Heusler Rh<sub>2</sub>MnSn (space group Fm-3m) by DFT-r2SCAN → binding energy per atom relative to free atoms 4.94 eV atom⁻¹
6H-perovskite Ba<sub>3</sub>MgSb<sub>2</sub>O<sub>9</sub> by r2SCAN+rVV10 → binding energy per atom relative to free atoms 5.26 eV atom⁻¹
Rh<sub>2</sub>TiSn (space group I4/mmm) by DFT-r2SCAN → binding energy per atom relative to free atoms 5.46 eV atom⁻¹
Cs<sub>2</sub>SO<sub>4</sub> (space group Pnma) by r2SCAN+rVV10 → binding energy per atom relative to free atoms 4.40 eV atom⁻¹